{"compound": "Sr2In3Ge", "space_group": "Cm", "method": "DFT (r2SCAN)", "formation energy [eV/atom]": -0.5}
{"compound": "La8Sn5Bi", "space_group": "I-4", "method": "DFT (r2SCAN)", "elastic constant (C11) [GPa]": 94.3, "elastic constant (C12) [GPa]": 27.3, "elastic constant (C13) [GPa]": 26.8, "elastic constant (C33) [GPa]": 94.6, "elastic constant (C44) [GPa]": 22.8, "elastic constant (C66) [GPa]": 23.1}
{"compound": "C12H12N4S2", "space_group": "P2_1/c", "method": "r2SCAN+rVV10 shifted to the HSE06 gap", "refractive index at 589 nm (nearly perpendicular to the bc plane)": 1.62, "refractive index at 589 nm (along b)": 1.95, "refractive index at 589 nm (at 9° from c)": 2.07}
{"compound": "CaPdPtAl2", "space_group": "P4/nmm", "method": "DFT (r2SCAN)", "bulk modulus [GPa]": 105}
{"compound": "YPtIn4", "space_group": "Cmcm", "method": "DFT (r2SCAN)", "nearest neighbours (Pt–In) [Å]": 2.72, "nearest neighbours (In–In) [Å]": 2.99, "nearest neighbours (Y–In) [Å]": 3.14}
{"compound": "NbMo2Fe9", "space_group": "R-3m", "method": "DFT (r2SCAN)", "magnetisation [T]": 1.59, "spin polarisation at Fermi level [%]": 19}
{"compound": "SrMg9Al2", "space_group": "I4_1/amd", "method": "DFT (r2SCAN)", "electrons per atom (filled shells, Al 3p)": 3.8, "band centre from the Fermi level (filled shells, Al 3p) [eV]": -2.50}
{"compound": "MgZr3Ni8", "space_group": "R3m", "method": "DFT (r2SCAN)", "mean Bader basin volume (Mg) [Å³]": 5.5, "mean Bader basin volume (Zr) [Å³]": 13.9, "mean Bader basin volume (Ni) [Å³]": 14.3}
{"compound": "La2PtCu3", "space_group": "Fmmm", "method": "DFT (r2SCAN)", "states at the Fermi level per eV per atom of its element (La 5d)": 1.27, "states at the Fermi level per eV per atom of its element (La 4f)": 0.12, "states at the Fermi level per eV per atom of its element (Pt 5d)": 0.20, "states at the Fermi level per eV per atom of its element (Cu 3d)": 0.095}
{"compound": "CsPtNpO6", "space_group": "Imma", "method": "DFT (r2SCAN)", "formation energy [eV/atom]": -1.9}
{"compound": "K2TlInBr6", "space_group": "R3", "method": "r2SCAN+rVV10", "electron density of states mass [m_e]": 1.3, "effective density of conduction states at 300 K [per cm³]": 3.9e+19, "distance to the next conduction band [eV]": 2.24, "hole mass [m_e]": 1.7, "hole density of states mass [m_e]": 3.7, "effective density of valence states at 300 K [per cm³]": 1.8e+20}
{"compound": "Li2BaGeTeSe3", "space_group": "Cm", "method": "r2SCAN+rVV10", "energy above hull [meV/atom]": 15, "cohesive energy [eV/atom]": 3.76, "density [g/cm³]": 4.54, "formation energy with spin-orbit coupling [eV/atom]": -1.245}